DFT results

Si-N bond breaking in silicon nitride (modeled by the cluster SiF3-N(SiH3)2) by an aqueous F⁻/NH4⁺ etchant (3 additional explicit water molecules, 1 M preassociated etchant, associative pathway) was studied in ωB97M-V/C-PCM//B3LYP-D4 (remark: this method missed its lab check; the change with temperature is unreliable; ωB97M-V's Si-N barriers are far below those from measured etch rates), where its per-bond log10 TST rate (rate in s⁻¹) for 1 M preassociated etchant at T = 80 °C equals 6.1.
H atoms randomly occupying interstitial sites in CuAl2 [I4/mcm] (11.9 defects per 100 lattice sites, static lattice, directionally averaged) was studied in r2SCAN + Kubo-Greenwood on PBEsol geometries (remark: not checked against measurements), where its residual (zero-temperature) resistivity equals 22.8 μΩ cm and its specific residual resistivity of the defects ρ0/c equals 1.9 μΩ cm per % of sites.
Within r2SCAN+rVV10, the reaction Si-C + HCl → Si-Cl + H-C of one molecule with one Si-C bond in hybrid organosilica glass (SiCOH) with CH2 substituted for one in four bridging oxygens (simulation cell Si32C16O48H32) (product state for one representative 1.85 Å Si–C bond, attacked Si initially coordinated by 2 O and 2 C, leaving C by 2 H and 2 Si at 110°, 110° and 111° to that bond) (remark: the glass is a bond-switching model) is found to have a QTAIM charge of the attacked Si center of 3.06 e, an AIM charge on the departing carbon atom of -0.80 e, a Bader charge of the chlorine from the molecule of -0.76 e and an atoms-in-molecules (AIM) net charge of the transferred hydrogen of 0.08 e.
Within r2SCAN, Si substituting for Sc at the Al3Sc(111)/N-terminated TiN(111) coincidence interface (substituting on the most compressed Sc site, one solute atom per 0.87 nm², matched at 1:4 surface cells, rotated by 0°, TiN strained by -3.4% and -3.4%) (remark: not checked against measurements; an idealized interface, with no sites tried inside the TiN) is found to have a ΔE_seg from a substitutional site in bulk Al3Sc (negative = attractive) of -0.69 eV.
Within rev-vdW-DF2, the splitting of surface-bound WI into adsorbed tungsten and iodine atoms on Si-terminated tetragonal WSi2(112) is found to have a dTS(W-I), breaking bond of 4.76 Å, a TS imaginary mode frequency with a frozen slab (absolute value) of 46 1/cm, a net charge on the adsorbate at the saddle point (Bader partitioning) of -0.41 e and a ZPE correction to Ea,fwd of -0.01 eV.
Within r2SCAN+rVV10, a Hf atom (bonded to 4 Br, and to 4 Ru of the surface) of intact adsorbed HfBr4 on clean (0001) surface of ruthenium (at a coverage of 0.99/nm²) is found to have a Hf-Br bond length (min) of 2.61 Å, a d_max(Hf–Br) of 2.83 Å, a min. Hf-Ru bond length (to surface) of 2.53 Å, a d_max(Hf–Ru_surf) of 3.16 Å and a z − z(top heavy atom of the adsorbate-free surface) of 2.1 Å.
the gas-phase ligand exchange IrF6 + SiH2Cl2 → IrHF5 + SiHCl2F was studied in PBE0-D3(BJ)//ωB97X-D3(BJ) (remark: not checked against measurements; strong spin-orbit coupling is left out), where its enthalpy change of the reaction at 298 K equals -149.7 kJ/mol.
the elementary step CH2OH* + * → HCHO* + H* on C54-TiSi2(111) with Si termination was studied in optB88-vdW//rev-vdW-DF2 (remark: not checked against measurements), where its surface reaction energy ΔE, each adsorbate in its own cell equals -0.62 eV.